Task: estimate the DFT (PBEsol) result for Ta<sub>2</sub>GaC MAX phase in P6<sub>3</sub>/mmc.
Answer: area-weighted mean surface energy from the Wulff construction 2.47 J/m², surface area fraction of the dominant form on the equilibrium crystal shape 47 %, Wulff shape flatness 1, Wulff shape elongation 1.17, ECS sphericity 0.93 and formation energy at a particle size of 5 nm -0.308 eV/atom

Q: What does DFT (r2SCAN) give for MnGa2 in P4/mmm?
A: The area-weighted mean surface energy from the Wulff construction is 1.092 J/m², the Wulff shape flatness is 1, the Wulff shape elongation is 1.01, the ECS sphericity is 0.93 and the formation energy at a particle size of 5 nm is -0.016 eV/atom.

Q: What does r²SCAN+rVV10 give for the Mg-In-Sn compound Mg<sub>2</sub>In<sub>6</sub>Sn in C2/m?
A: The area-weighted mean surface energy from the Wulff construction is 0.56 J/m², the Wulff shape flatness is 1.04, the Wulff shape elongation is 1.02, the ECS sphericity is 0.94 and the formation energy at a particle size of 5 nm is 0.072 eV/atom.

Task: estimate the DFT (r2SCAN) result for Sc4GeS2 in Cmcm.
Answer: area-weighted mean surface energy from the Wulff construction 1.02 J/m², surface area fraction of the dominant form on the equilibrium crystal shape 48 %, Wulff shape flatness 1.034, Wulff shape elongation 1.1, ECS sphericity 0.91 and formation energy at a particle size of 5 nm -1.373 eV/atom

Task: estimate the DFT (r2SCAN) result for alpha-Ta<sub>2</sub>C.
Answer: area-weighted mean surface energy from the Wulff construction 2.84 J/m², surface area fraction of the dominant form on the equilibrium crystal shape 75 %, Wulff shape flatness 1, Wulff shape elongation 1.01, ECS sphericity 0.88 and formation energy at a particle size of 5 nm -0.357 eV/atom

Q: What does DFT (r2SCAN) give for the titanium tantalum nitride TiTaN in Pmn2<sub>1</sub>?
A: The area-weighted mean surface energy from the Wulff construction is 2.68 J/m², the surface area fraction of the dominant form on the equilibrium crystal shape is 35.8 %, the Wulff shape flatness is 1.01, the Wulff shape elongation is 1.13, the ECS sphericity is 0.94 and the formation energy at a particle size of 5 nm is -0.995 eV/atom.

Q: What does r²SCAN+rVV10 give for Rb5As2Br2 in C2/m?
A: The area-weighted mean surface energy from the Wulff construction is 0.23 J/m², the surface area fraction of the dominant form on the equilibrium crystal shape is 31 %, the Wulff shape flatness is 1.16, the Wulff shape elongation is 1.17 and the formation energy at a particle size of 5 nm is -1.048 eV/atom.

Task: estimate the r²SCAN+rVV10 result for Cs4ZrTe4 in P-1.
Answer: area-weighted mean surface energy from the Wulff construction 0.19 J/m², surface area fraction of the dominant form on the equilibrium crystal shape 24 %, Wulff shape flatness 1.224, Wulff shape elongation 1.29, ECS sphericity 0.89 and formation energy at a particle size of 5 nm -1.208 eV/atom